Calculated properties

compound & space group & theory & magnetic moment [Bohr magnetons per atom] \\
\hline
ScGe2 & Cmcm & GGA-PBEsol & 0.00 \\
ordered RuSe0.5S1.5 & P21 & r²SCAN+rVV10 & 0.00 \\